Calculated properties

crystal; space group; theory; spectral width of the hyperbolic regime [eV]; average interband ε₂ between 800 and 2500 nm
Ta5Nb5Rh2; C2/m; r2SCAN; 0.00; 76
TiNb6Mo5; Cmmm; r2SCAN; 0.00; 54
SrMg6Ag6 intermetallic; Immm, orthorhombic; r2SCAN; 0.00; 46
Ca2LaAu2; Pmmn; r2SCAN; 0.00; 34
strontium palladium silicide (SrPdSi); P21/c, monoclinic; r2SCAN; 0.00; 28
AcPd2Al3 intermetallic; P6/mmm, hexagonal; r2SCAN; 0.00; 18
magnesium zirconium rhodium boride (MgZr2Rh5B2); P4/mbm, tetragonal; r2SCAN; 0.10; 32
Sr2Rh4InGa3 intermetallic; P-4m2, tetragonal; r2SCAN; 0.00; 43